Calculated properties

Crystal & Space group & System & Theory & Remark & Result \\
\hline
amorphous In-Ga-Zn oxide (In:Ga:Zn = 1:4:1) & - & In atom (bonded to 5 O; 2.41 Å from the defect) at interstitial H (charge -1; as a hydroxyl; nearest metals Ga at 2.4 Å, In at 2.4 Å, Ga at 2.5 Å, Zn at 2.6 Å and Ga at 2.7 Å) & DFT-r2SCAN & such values missed their lab check, which had only other elements; a learned potential made the glass; metals trap two of the electrons, and in HSE06 such forms are almost never as stable as charge +1 & ¹¹⁵In quadrupolar coupling constant C_Q 217 MHz; electric field gradient asymmetry parameter 0.75 \\
amorphous-phase Ga2O3 & - & O atom (bonded to 3 Ga; 3.99 Å from the defect) at interstitial H (charge -1; as H on metal; nearest metals Ga at 1.5 Å, Ga at 2.5 Å, Ga at 2.8 Å, Ga at 3.2 Å and Ga at 3.4 Å) & DFT-r2SCAN & such values missed their lab check; a learned potential made the glass; usually not the lowest form at this charge & oxygen-17 quadrupolar coupling C_Q 5.89 MHz; electric field gradient asymmetry parameter 0.48 \\
hydroxylated (101) face of α-cristobalite SiO2 with 4.9 OH nm⁻² present as single silanols & - & band of the Hf-O stretch of OH bonded to Hf (mixed with the Hf-O stretch of O bonded to Hf and Si; the lower in wavenumber of 2 such; one mode per cell) at the reacting site after the step Hf-O-H* + SiH(NMe2)3 → Hf-O-SiH(NMe2)2* + HNMe2 (earlier: HfCl4 binds at O-H and loses Cl as HCl, then H2O replaces the grafted group's Cl with OH, releasing HCl (three times)), 1.6 nm² cell & DFT-PBEsol & not checked against measurements; the product may have lower forms; less sure, as it couples to atoms that were held; rough, from few k-points & IIR per cell (in-plane, x + y) 370 km/mol \\
hydroxylated m-HfO2(-111) with terminal and bridging OH coverages of 2.3 and 2.3 nm⁻² & - & surface O atom (bonded to 2 Hf, and to Si of the adsorbate; 0.6 Å below the adsorbate-free surface's top heavy atom) beside reacted SiI4 (split into I3Si (on Hf and O) and I (on Hf)), coverage 0.76 per nm² & PBEsol ΔSCF on r²SCAN+rVV10 geometries & its lab check passed, but had no case like this; other products may be lower & O 1s core ionization energy (relative to the vacuum level of the surface with no adsorbate, calibrated using one experimental peak) 536.59 eV; XPS chemical shift of O 1s from the substrate component 1.24 eV \\
single tantalum adatom at an A-type step, with its square microfacet, on Cu(111) & - & - & transition-state theory on r²SCAN+rVV10 & this method missed its lab check on barriers; the adatom is metastable, as it's lower once it enters or rearranges the surface; functionals disagree on its spin; only a scale, as the barrier is under 3 kT & hop frequency per pathway on the terrace at 100 °C 1.4e+11 s⁻¹; hop frequency per pathway on the terrace at 250 °C 2.8e+11 s⁻¹; hop frequency per pathway on the terrace at 400 °C 4.1e+11 s⁻¹ \\
indium zinc oxide (amorphous, 1 In per 5 Zn) & - & Zn atom (neighbours O at 1.98, 2.02, 2.02 and 2.49 Å; H at 1.71 Å; nearest metal Zn at 3.12 Å; 1.71 Å from the defect) at interstitial H (charge -1; as H on metal; nearest metals Zn at 1.7 Å, In at 1.9 Å, In at 2.8 Å, Zn at 2.8 Å and Zn at 2.9 Å) & HSE06 on r²SCAN geometries & such values missed their lab check; a learned potential made the glass; usually not the lowest form at this charge & ⁶⁷Zn quadrupole coupling constant (C_Q) 16.6 MHz; electric field gradient asymmetry parameter 0.43 \\
gas-phase reaction Hf(CH3)2Cp2 + Si(OH)3(Si(OH)3) → Hf(Si(OH)3)(CH3)Cp2 + Si(OH)3(CH3) & - & second reactant: a molecular model of an oxygen vacancy, which is an Si-Si bond; surface modeled: silica & ωB97M-V//ωB97X-D3(BJ) & another of the model's groups binds in the highest saddle, which may lie too low & ratio of the Eckart tunneling-corrected to the uncorrected rate constant for the highest TS at 100 °C 1; ratio of the Eckart tunneling-corrected to the uncorrected rate constant for the highest TS at 200 °C 1; ratio of the Eckart tunneling-corrected to the uncorrected rate constant for the highest TS at 300 °C 1; ratio of the Eckart tunneling-corrected to the uncorrected rate constant for the highest TS at 400 °C 1 \\
amorphous InGaZnO4 with 6.9 OH per nm² & - & band of the symmetric C-H stretch of CH3 bonded to Si (the higher in wavenumber of 2 such; one mode per cell) at the reacting site after the step O-H* + O-SiMe2(NMe2)* → (O)2SiMe2* + HNMe2 (earlier: SiMe2(NMe2)2 binds at O-H and loses NMe2 as HNMe2), 1.2 nm² cell & DFT-PBEsol & one small patch, and a learned potential made the glass; the product may have lower forms & ⟨d⟩ of the stretching bonds 1.103 Å \\
gaseous Fe(chd)(CO)3 & - & name: tricarbonyl(1,3-cyclohexadiene)iron & G0W0@ωB97X-D3(BJ)//ωB97X-D3(BJ) & not checked against measurements & binding energy of occupied level 7, counted from the highest, with levels of like energy grouped 12.1 eV; binding energy of occupied level 8, counted from the highest, with levels of like energy grouped 12.8 eV; binding energy of occupied level 9, counted from the highest, with levels of like energy grouped 13.9 eV; binding energy of occupied level 10, counted from the highest, with levels of like energy grouped 14.3 eV; binding energy of occupied level 11, counted from the highest, with levels of like energy grouped 14.5 eV; binding energy of occupied level 12, counted from the highest, with levels of like energy grouped 14.7 eV \\
m-ZrO2 & - & point defect C_i, net spin 0 μB at charge +2 and 1 μB at charge +1 & DFT-HSE06 & one charge is never the lowest (negative U) & configuration coordinate displacement ΔQ for the +2/+1 transition 2.24 amu^½ Å; peak atomic displacement for the +2/+1 charge-state pair 0.17 Å \\
(OH + H)/Si(100)-(2×1) (one pair per dimer, all OH on one side of the row) & - & Cl atom (in Cl3Ge; bonded to Ge; accepting an H bond from O; one of 3 alike) of reacted GeCl4 (split into Cl3Ge (on Si) and Cl (on Si)), coverage 0.85 per nm² & PBEsol ΔSCF on r²SCAN+rVV10 geometries & its lab check passed, but had no case like this; the surface is metastable, as it has a lower form; includes a rearrangement of the slab; other products may be lower & Cl 2p3/2 core ionization energy (relative to the vacuum level of the surface with no adsorbate, calibrated using one experimental peak) 203.72 eV \\
In vacancy near the heterointerface of In0.5Ga0.5As grown pseudomorphically on InP(001) & - & 5.1 Å into the In0.5Ga0.5As from interface 1, at a site bonded to 4 As & DFT-r2SCAN & one site in one model; a metastable level in HSE06; the same calculation in HSE06 missed its lab check & Fermi level position above the In0.5Ga0.5As VBM where the stable charge state changes between -1 and -2 0.18 eV \\
beta-Si3N4 & P63/m, no. 176 & C_Si-Hf_Si pair, net spin 0 μB at charge 0 and 1 μB at charge -1 & DFT-r2SCAN & such values missed their lab check & reorganization energy in charge state 0, from the optimized geometry of charge state -1 1.00 eV; mean number of phonons emitted (Huang–Rhys factor) on relaxing in charge state 0 from the charge -1 geometry 18; ħΩ (charge 0, 0/-1 configuration coordinate) 49 meV; reorganization energy in charge state -1, from the optimized geometry of charge state 0 0.75 eV; mean number of phonons emitted (Huang–Rhys factor) on relaxing in charge state -1 from the charge 0 geometry 15; ħΩ (charge -1, 0/-1 configuration coordinate) 42 meV \\
clean (010)-oriented NiSi surface (Pnma convention, b shorter than a and c) & - & N atom (bonded to H, C and Si) of intact adsorbed SiH2(NHtBu)2, coverage 0.44 per nm² & r²SCAN ΔSCF on r²SCAN+rVV10 geometries & not checked against measurements; the thin slab distorts; the surface is metastable, as it has a lower form & core-level N 1s binding-energy shift (relative to N bonded to H, C and Si in gaseous SiH2(NHtBu)2, after adding the adsorbate-free surface's work function) -0.24 eV; initial-state part of the N 1s shift (relative to N bonded to H, C and Si in gaseous SiH2(NHtBu)2, after adding the adsorbate-free surface's work function) 1.62 eV; final-state (screening) part of the N 1s shift (relative to N bonded to H, C and Si in gaseous SiH2(NHtBu)2, after adding the adsorbate-free surface's work function) -1.86 eV \\
Re & P63/mmc, no. 194 & nitrogen diffusing interstitially, in the fastest direction, along [001] & r²SCAN+rVV10 + harmonic transition-state theory on rescaled r²SCAN geometries and vibrations & the same calculation in r2SCAN missed its lab check on diffusivities & log₁₀ D (D in m²/s) at 100 °C -32.7; log₁₀ D (D in m²/s) at 400 °C -20.4; log₁₀ D (D in m²/s) at 800 °C -14.7; activation energy for diffusion from the Arrhenius slope at 400 °C 2.05 eV; common logarithm of the diffusion frequency factor D₀ in m²/s at 400 °C -5.0 \\
Ge(100)-(2×1), with one Cl on each dimer atom & - & surface Ge atom (bonded to Cl and 2 Ge, and to O of the adsorbate; 1.7 Å below the adsorbate-free surface's top heavy atom) beside reacted RuO4 (inserted into a surface bond), coverage 0.78 per nm² & r²SCAN on r²SCAN+rVV10 geometries & other products may be lower & net Bader charge of the germanium atom in the ground state 1.04 e; Q_Bader of Ge (final state, incl. core-hole charge) 0.93 e \\
reaction Co(Me-amd)2* → Co(CH3NC(CH3)NCH2)(Me-amd)* + H* on Co/Si-terminated CoSi(100) precovered with 10.2 H per nm² & - & 1.56 nm² cell, Me-amd: N,N'-dimethylacetamidinate & harmonic transition-state theory on rev-vdW-DF2 & this method missed its lab check on clean surfaces' barriers; the barrier may be far too high, as the path may not begin at the reactant's lowest pose; any barrier to entering the layer is left out; may be too fast, as any rise to the separated fragments isn't counted & log10 of the reactive sticking coefficient at 300 °C, neglecting site blocking by the layer 0.0 \\
CH3CH2OH* → CH3CH2O* + H* on Ru(0001) with 1.3 2,3-dimethylbutadiene molecules per nm² preadsorbed & - & 1.59 nm² cell, dmbd: 2,3-dimethylbutadiene & optB88-vdW//rev-vdW-DF2 & the same calculation in rev-vdW-DF2 missed its lab check on clean surfaces' barriers; any barrier to entering the layer is left out & energy of the activated complex relative to the reactant in the gas phase -0.08 eV \\
rutile SnO2 & - & Ta_Sn-V_Sn pair, in its lowest form at each charge & DD-r²SCAN & not checked against measurements & lowest principal value of the elastic dipole tensor for q = -3, EF = E_VBM (positive = expansive) 5.6 eV; elastic dipole tensor, middle principal component, q = -3, EF at VBM, positive if the defect expands the lattice 10.6 eV; P1 in the -3 charge state for EF = Ev (elastic dipole principal values ordered P1 ≥ P2 ≥ P3, positive for dilatation of the crystal) 13.0 eV \\
diffusion of the interstitial C along the (131) twin boundary in C54 TiSi2 & - & with a the shortest axis and c the longest & RPBE & not checked against measurements & ΔE_seg (reference: same defect in bulk TiSi2, negative = segregation favored) -1.26 eV \\
3C-SiC & F-43m, no. 216 & point defect Co_Si, 3C polytype, charge 0, spin 1/2, about Cs symmetry, nucleus: C with 3 Si at 1.85 to 1.86 Å and 1 Co at 1.94 Å, 1.94 Å from the atom with the most spin & DFT-HSE06 & - & ¹³C hyperfine A-tensor eigenvalue closest to zero 15.6 MHz; ¹³C hyperfine principal value A2 (intermediate in magnitude) 15.6 MHz; largest-magnitude principal value of the ¹³C hyperfine tensor 52.9 MHz; core contribution to A_iso(¹³C) -8.38 MHz \\
hydroxylated anatase TiO2(001) at a terminal OH coverage of 4.7 nm⁻² & - & C atom (in C5H9N2, which has no bond to the surface; bonded to 3 H and N; one of 2 alike) of reacted 1,3-dimethylimidazol-2-ylidene (turned into C5H9N2 (with H from the slab, with no bond to the surface)), coverage 0.78 per nm² & r²SCAN on r²SCAN+rVV10 geometries & the real surface's full reconstruction is left out; other products may be lower & net Bader charge of the carbon atom in the ground state 0.31 e; Q_Bader of C (final state, incl. core-hole charge) -0.75 e; screening electrons gained by the adsorbate with the core hole (Bader count, which overstates charge transfer) 0.08; initial-state C 1s CLS range over like atoms (max − min) 0.33 eV \\
bare (100) surface of ZrN & - & ordered monolayer of the carboxylic acid C9H18O2 (R-COOH → RCOO* + ½ H2, R = octyl) & r²SCAN+rVV10 on rev-vdW-DF2 geometries & not checked against measurements; a small difference, which magnifies errors & energy change per molecule added on taking the packing density from 3.18 to 3.82 per nm² (negative if energy is released) -3.9 eV; energy change per molecule added on taking the packing density from 3.82 to 4.77 per nm² (negative if energy is released) -3.8 eV \\
GaN (gallium nitride) & - & Li_Ga-O_N pair, charge +1, spin 1, about C1 symmetry, nucleus: Ga with 4 N at 1.93 to 1.95 Å, 1.95 Å from the atom with the most spin, the 2nd highest in isotropic coupling's size of 3 such & r²SCAN on HSE06 geometries & - & ⁶⁹Ga nuclear quadrupole coupling eQV_zz/h 12.2 MHz; N↑ − N↓ in the atom's Voronoi cell -0.006 electrons \\